First-principles data

Si9C (Imm2, no. 44)
functional: PBEsol
lowest zone-center optical phonon frequency (negative if imaginary): 115.8 cm^-1

ordered Hf0.5Ti0.5SSe (P2/m, no. 10)
functional: rVV10
lowest zone-center optical phonon frequency (negative if imaginary): -124.0 cm^-1

Ni3Al4 (C2/m)
functional: MEAM (force field)
remark: doubtful: it relaxed to a cell whose proportions differ from the given one's by over 8%
lowest zone-center optical phonon frequency (negative if imaginary): 146.1 cm^-1

IrCu (P-6m2, no. 187)
functional: MACE-MPA-0 (machine-learned potential)
lowest zone-center optical phonon frequency (negative if imaginary): 105.4 cm^-1

Bi3SbSeTe5 (Pm, no. 6)
functional: PET-OMat-S+D3(BJ) (machine-learned potential)
lowest zone-center optical phonon frequency (negative if imaginary): 36.16 cm^-1

HfNb2 (P-3m1, no. 164)
functional: PBEsol
lowest zone-center optical phonon frequency (negative if imaginary): 34.32 cm^-1

TiMo6 (C2/m, no. 12)
functional: PBEsol
lowest zone-center optical phonon frequency (negative if imaginary): 122.2 cm^-1

ordered NiGe0.5Si0.5 (Pmn2_1, no. 31)
functional: MACE-MPA-0 (machine-learned potential)
lowest zone-center optical phonon frequency (negative if imaginary): 119.0 cm^-1

BiInSe3 (C2/m)
functional: LDA
lowest zone-center optical phonon frequency (negative if imaginary): 44.24 cm^-1

ZrMoN2 (P-6m2, no. 187)
functional: PBE
lowest zone-center optical phonon frequency (negative if imaginary): 120.5 cm^-1

In3Se2S (Cm)
functional: PET-OMAD-S+D3(BJ) (machine-learned potential)
lowest zone-center optical phonon frequency (negative if imaginary): 41.87 cm^-1

MnCoPd2 (Pmmm, no. 47)
functional: PBE
lowest zone-center optical phonon frequency (negative if imaginary): 95.61 cm^-1

In2GaSb3 (P3m1, no. 156)
functional: PET-OMAD-S (machine-learned potential)
lowest zone-center optical phonon frequency (negative if imaginary): 34.37 cm^-1

ordered In0.5Ga0.5Se0.5Te0.5 (R3m, no. 160)
functional: LDA
lowest zone-center optical phonon frequency (negative if imaginary): 43.33 cm^-1

WMoC (P3m1, no. 156)
functional: PET-MAD-S 1.6 (machine-learned potential)
lowest zone-center optical phonon frequency (negative if imaginary): 142.7 cm^-1

ZrRuNiSi2 (I-4m2, no. 119)
functional: PBE
lowest zone-center optical phonon frequency (negative if imaginary): 137.3 cm^-1